First-principles data

tetragonal In2GaAsP2 (space group P4mm, no. 99); PBE+D4 (remark: doubtful: it includes the strain energy of another functional's geometry); enthalpy of mixing ΔH_mix from the P4mm end members In3AsP2 and Ga3AsP2 51.05 meV atom⁻¹
orthorhombic TiIrO4 (010) surface (space group Cmmm, no. 65), 6.5 Å film; RPBE; work function Φ 5.94 eV
B2 nickel monoaluminide (110) surface (space group Pm-3m, no. 221), 12.3 Å film; DFT (PBEsol); electronic density of states near the Fermi level (within about 0.2 eV) 0.461 states/eV per atom
Cd4Te3Se (space group P-43m), neutral Cd interstitial, 32-atom cell, from the pure elements; DFT (r2SCAN) (remark: doubtful: it includes the strain energy of another functional's geometry); formation energy 2.31 eV